K2AgVSe4(100) slab in Fddd, thickness t = 4.4 Å
functional: r2SCAN
electron affinity: 3.95 eV

Po3Bi2 in R-3m, 2D sheet, 3L
functional: r2SCAN+D3(BJ)
electron affinity: 4.54 eV

Fr2PdBr6 in Fm-3m, (111) surface, 12.4 Å film
functional: r2SCAN
electron affinity: 5.18 eV

BaLaNO in R3m, (11-20) surface, 9.4 Å film
functional: vdW-DF
electron affinity: 0.49 eV

CaOBr, Se_Br defect in a sheet, 1 out of 8
functional: HISS
remark: doubtful
electron affinity: 5.95 eV

Cu2HfSe3 in C2/m, (110) surface, 11.2 Å film
functional: HLE16
electron affinity: 5.63 eV

W2SnS5Te in Cm, sheet, 1 layer
functional: HSE06
remark: doubtful
electron affinity: 5.26 eV

VHfTaO6(100) slab in P42nm, thickness t = 9.5 Å
functional: HSE06
electron affinity: 4.16 eV

HfSSe in C2/m, 2D sheet, 1 ML
functional: mTASK
electron affinity: 4.54 eV

BeZnSe2(100) slab in Pmn21, thickness t = 9.5 Å
functional: PBEsol
electron affinity: 3.58 eV

BaIn2Te4(100) slab in P4/nbm, thickness t = 12.7 Å
functional: HSE06
electron affinity: 3.99 eV

Rb2LiAlF6(11-20) slab in P-3m1, thickness t = 11.7 Å
functional: HSE06
electron affinity: 1.31 eV